Computed values

Calculations on cubic CoSi(100)/anti-Ruddlesden-Popper Ca$_4$P$_2$O(001) with r²SCAN+rVV10 (remark: this method failed a lab check: work of separation) yield a work of separation (WoS) of 1.92 J/m^2.

With r²SCAN+rVV10 with HSE06 band edges, we obtain for eulytite-type Bi$_4$Ge$_3$O$_{12}$(110) covered by fcc Au(100) (remark: this method failed a lab check: a barrier's change between two metals on one substrate) a Φ$_{Bn}$ of 2.54 eV and a Φ$_{Bp}$ of 2.04 eV.

Calculations on cubic Ba$_2$MgWO$_6$(110)/tetragonal SnO$_2$(100) with r²SCAN+rVV10 yield a work of separation (WoS) of 1.21 J/m^2, a minimum interfacial distance of 2.03 Å and an interface dipole potential step ΔV of -2.17 eV.

Calculations on tetragonal AlInAs$_2$(100) [zincblende (110)] on top of cubic TiCoSb(110) with r²SCAN+rVV10 with HSE06 band edges yield a valence-band edge of AlInAs$_2$ above that of TiCoSb of -0.462 eV and a conduction-band edge of AlInAs$_2$ above that of TiCoSb of -0.464 eV.

With r²SCAN+rVV10 with HSE06 band edges, we obtain for cubic LaAlO$_3$(110) on top of cubic LiI(110) a valence-band edge of LaAlO$_3$ above that of LiI of -1.68 eV and a conduction-band edge of LaAlO$_3$ above that of LiI of -1.78 eV.

Calculations on I-43d Bi4Si3O12(110) on P42/nmc ZrO2(100) with r²SCAN+rVV10 with HSE06 band edges yield a valence-band edge of Bi$_4$Si$_3$O$_{12}$ above that of ZrO$_2$ of -0.124 eV and a conduction-band edge of Bi$_4$Si$_3$O$_{12}$ above that of ZrO$_2$ of -0.981 eV.

With r²SCAN+rVV10, we obtain for Fm-3m Cu(100) on C2/m Al2O3(100) a minimum interfacial distance of 2.48 Å and an interface dipole potential step ΔV of 0.758 eV.

With r²SCAN+rVV10, we obtain for Fm-3m SrF2(111) on Fd-3m C(110) a minimum interfacial distance of 1.45 Å and an interface dipole potential step ΔV of -1.10 eV.